Computed values

## SrIrGe<sub>3</sub> (space group No. 107)
DFT-r2SCAN results
absorption of a small sphere in water (400 to 700 nm): 18 μm²/μm³
absorption of a small sphere in water (700 to 1350 nm): 4.3 μm²/μm³

## V<sub>4</sub>Cr (space group No. 166)
DFT-r2SCAN results
absorption of a small sphere in water (400 to 700 nm): 9.9 μm²/μm³
absorption of a small sphere in water (700 to 1350 nm): 4.8 μm²/μm³